{"formula": "BaCuGe", "sg": "P-6m2", "case": "(10-11) surface", "xc": "r2SCAN meta-GGA", "surface energy γ [J/m²]": 0.65}
{"formula": "(001)-oriented monoclinic Ba2NdAlO5 surface", "sg": "P21", "xc": "r2SCAN meta-GGA", "surface energy γ [J/m²]": 0.97}
{"formula": "Rb2InGe4As7", "sg": "Cm", "case": "(20-1) surface", "xc": "r2SCAN meta-GGA", "remark": "perhaps lowered by a distortion", "surface energy γ [J/m²]": 0.33}
{"formula": "Sm4IrTl", "sg": "F-43m", "case": "(110) surface", "xc": "r2SCAN meta-GGA", "surface energy γ [J/m²]": 1.08}
{"formula": "(0001)-oriented trigonal Pd3Te4 surface", "sg": "P-3m1", "xc": "r²SCAN+rVV10", "surface energy γ [J/m²]": 0.43}
{"formula": "(100)-oriented tetragonal Mn2Ga5 surface", "sg": "P4/mbm", "xc": "r2SCAN meta-GGA", "surface energy γ [J/m²]": 1.03}
{"formula": "(010)-oriented orthorhombic LiSrIn4 surface", "sg": "Cmcm", "xc": "r2SCAN meta-GGA", "surface energy γ [J/m²]": 0.53}
{"formula": "(01-2)-oriented triclinic TlTeS surface", "sg": "P1", "xc": "r²SCAN+rVV10", "surface energy γ [J/m²]": 0.35}
{"formula": "(11-20)-oriented hexagonal Sr5Al5Sn surface", "sg": "P-6m2", "xc": "r2SCAN meta-GGA", "surface energy γ [J/m²]": 0.71}
{"formula": "(110)-oriented monoclinic Ag2MgSiS4 surface", "sg": "Pc", "xc": "r²SCAN+rVV10", "surface energy γ [J/m²]": 0.51}
{"formula": "(100)-oriented triclinic K2GeSe3 surface", "sg": "P-1", "xc": "r²SCAN+rVV10", "surface energy γ [J/m²]": 0.24}
{"formula": "Sr2ZnSbP", "sg": "P-6m2", "case": "(11-21) surface", "xc": "r²SCAN+rVV10", "surface energy γ [J/m²]": 0.34}